Simulation summary

A neutral Tl-on-Ac antisite in AcYTl2Se4 (P2/m) (32-atom cell, from the pure elements) was studied in DFT (PBEsol), where its energy of formation equals 4.9 eV.